Simulation summary

Formula	Case	Method	Remark	Isotropic ¹⁷O hyperfine constant A_iso [MHz]	¹⁷O anisotropic HFCC A_aniso (A∥ = A_iso + 2A_aniso) [MHz]
monoclinic HfO2	Br-on-O substitution, charge +2, spin 1/2, on the O site with 3 Hf at a mean 2.08 Å, about C1 symmetry, nucleus: O with 3 Hf at 2.08 to 2.14 Å, 5.29 Å from the atom with the most spin	r2SCAN on HSE06 geometries	this charge is never the stable one; in a test radical the isotropic part was over 25% off the all-electron value	-6.84	-4.45